Calculated properties

HSE06 predicts that WBe3N4 (space group P-43m) has a theoretical Eg (direct) of 4.51 eV, a theoretical band gap with SOC of 4.34 eV, a density of 6.25 g cm⁻³ and an energy above the convex hull of competing phases of 68 meV atom⁻¹.
HSE06 gives KInBi3P (space group Pnma) a theoretical Eg (direct) of 0.25 eV.
HSE06 gives Ta2SnO6 (space group R3m) a theoretical Eg (direct) of 3.84 eV and a theoretical band gap with SOC of 3.74 eV.
HSE06 gives polonium(IV) oxide (space group Pa-3) a theoretical Eg (direct) of 2.83 eV.
HSE06 predicts that PdBaF4 (space group I4/mcm) has a theoretical Eg (direct) of 3.76 eV and a theoretical band gap with SOC of 3.71 eV.
HSE06 gives Nb2TaYO6 (space group C2221) a theoretical Eg (direct) of 2.27 eV and a theoretical band gap with SOC of 2.18 eV.
r2SCAN gives Cd3Ga2Si2As2P2S4 (space group Pc) a theoretical Eg (direct) of 1.74 eV.
HSE06 gives GaHg2MgCuTe5 (space group C2221) a theoretical Eg (direct) of 0.94 eV.